Computed values

formula & symmetry & system & functional & remark & result \\
\hline
Mg5Zn3O8 & Pm & neutral O vacancy (site 3 of 8), 32-atom cell, from the pure elements & r2SCAN & - & formation energy 5.39 eV \\
Sc4RhPd2Ag & R-3m & (10-10) surface, 4.0 Å film & HSE06 & doubtful: it includes the strain energy of another functional's geometry & surface energy 1.43 J/m² \\
ordered Mo0.75W0.25Te2 & Pm & - & r2SCAN+SOC & doubtful: it includes the strain energy of another functional's geometry & energy of mixing from MoTe2 and WTe2 in the P21/m structure -0.461 meV/atom \\
Ru1 Sc6 Te2 & P31m & Hf on the Sc site (HfSc) (11-fold site), 1 of 18 replaced & rev-vdW-DF2 & doubtful: it includes the strain energy of another functional's geometry & substitution energy 0.78 eV \\
Ga2 Mn1 O8 Sb1 & Cmmm & Si on the Ga site (SiGa), 1 of 4 replaced & PBEsol & - & density of states within about 0.4 eV of the Fermi level 0.207 states/eV per atom; spin polarisation near the Fermi level 71.55 %; net spin moment of the cell 5.025 μB; largest spin moment on one atom 2.331 μB \\
Fe2 Ge2 Th1(101) surface & I4/mmm & film thickness 11.3 Å & r2SCAN & - & density of states within about 0.2 eV of the Fermi level 0.529 states/eV per atom; spin polarisation near the Fermi level -28.01 %; largest spin moment on one atom 2.616 μB \\
Ga1 Ni2 Ru2 Y4 & Cm & - & optB88-vdW & doubtful: it includes the strain energy of another functional's geometry & energy of mixing from Y4Ni4Ga and Y4Ru4Ga in the C2/m structure -27.30 meV/atom \\
Pd1 Rh5(110) surface & P4/mmm & film thickness 5.7 Å & vdW-DF & doubtful & density of states within about 0.2 eV of the Fermi level 1.704 states/eV per atom \\
Ca3 La2(11-20) surface & R-3m & film thickness 7.5 Å & BEEF-vdW & - & work function 2.94 eV \\
Co1 Fe2 Pd3(110) surface & P4/mmm & film thickness 7.5 Å & v2-sregTM & - & density of states within about 0.2 eV of the Fermi level 0.888 states/eV per atom; spin polarisation near the Fermi level -69.70 %; largest spin moment on one atom 3.191 μB \\
Cu2 Mo1 Nb3 Ni2 & P4mm & - & PBEsol+DMFT & - & largest lasting moment of a d shell in the paramagnet 0.183 μB; largest instantaneous moment of a d shell 1.784 μB; mass enhancement of the quasiparticles 1.197 \\
Ba4 S12 Sn3 Te1 & Pm & - & PBEsol & - & formation energy -1.08 eV per atom \\
W5RuPt4 & P4/mmm & - & PBEsol & without LO-TO splitting & highest zone-center phonon 229 cm⁻¹ \\
Co1 V1(110) surface & Pm-3m & film thickness 10.1 Å & N12 & - & magnetic moment 0.60 μB per atom \\
ordered Sn0.5Ge0.5 & P-4m2 & neutral Ge vacancy (VGe) (next to 4 Sn), in the germanium-rich limit, using a cell of 32 atoms & r2SCAN & doubtful & formation energy 1.33 eV \\
Ca1 In4 Ni1(110) surface & Cmcm & film thickness 4.2 Å & LDA & doubtful: it includes the strain energy of another functional's geometry & surface energy 1.02 J/m² \\